Computed values

Compound & Symmetry & System & Functional & Remark & Result \\
\hline
GeSi₃C₃Sn & P3m1, no. 156 & - & LDA & - & density of states within about 0.2 eV of the Fermi energy 0.221 states/eV per atom \\
Pt₂ZrSe₆ & P3̄m1, no. 164 & -2% [11̄00] uniaxial strain & GFN1-xTB (tight binding) & doubtful: it relaxed to a cell whose proportions differ from the given one's by over 8% & density of states within about 0.2 eV of the Fermi energy 0.505 states/eV per atom; strain energy per atom 0.590 meV/atom; applied uniaxial stress (σ > 0 for tension) -1.916 GPa \\
Pb2Ge2C & Cm & - & PBE & doubtful & density of states within about 0.2 eV of the Fermi energy 0.251 states/eV per atom \\
CoMo₂ & Fm3̄m, no. 225 & at a pressure of 6 GPa & PBEsol & - & density of states within about 0.2 eV of the Fermi energy 1.219 states/eV per atom \\
CuPtFe₆ & P4/mmm, no. 123 & constrained to the Fe₆PtAu lattice & PBEsol & - & density of states within about 0.2 eV of the Fermi energy 1.072 states/eV per atom; spin polarisation near the Fermi level -63.41 %; largest atomic spin magnetic moment 2.740 μ_B \\
InCaAs & P6₃/mmc, no. 194 & constrained to the CaAgAs lattice & PBE & doubtful & density of states within about 0.2 eV of the Fermi energy 0.521 states/eV per atom \\
WTaS₂Se₂ & - & nanosheet, uniaxial ΔL/L0 = -0.8% along the in-plane direction orthogonal to a shortest lattice vector & PBEsol & - & density of states within about 0.2 eV of the Fermi energy 0.488 states/eV per atom; strain energy per atom 0.887 meV/atom; uniaxial stress (tension positive) -0.909 N/m \\
IrCoNiSi6 & Imm2 & - & r²SCAN & - & density of states within about 0.2 eV of the Fermi energy 0.226 states/eV per atom \\